Calculated properties

Formula; Space group; Case; Theory; Result
Au5Cr; #65; -; r²SCAN; net magnetic moment 0.0 μB/atom
Ga5Co2Ca; #71; -; r²SCAN; formation energy -0.3 eV/atom
NiNaCl4; #2; -; r2SCAN+U+rVV10; volume 22 Å³/atom
InSn4Bi; C2/m; 119Sn Mössbauer spectrum; r²SCAN; mean isomer shift against CaSnO3 or SnO2 2.72 mm/s